DFT results

Ba2MnSnO6 (space group P-3m1), -1% [0001] uniaxial strain by DFT (PBE) -> magnetization M 0.30 μB/atom
rhombohedral BiFeO3 (space group R3c) by LDA+U -> conduction-band effective mass 3.34 m₀